First-principles data

AlGa2As3 in P3m1, (11-20) surface plane, d_slab = 10.0 Å by HSE06@PBE -> calculated direct gap E_g,dir 1.847 eV